First-principles data

HSE06 with spin-orbit coupling run on Ag2HgSnSe2S2 (space group C2) finished: Eg^dir − Eg (HSE06+SOC) = 0.00 eV
HSE06 with spin-orbit coupling run on ZrTi2O6 (space group P1) finished: Eg^dir − Eg (HSE06+SOC) = 0.01 eV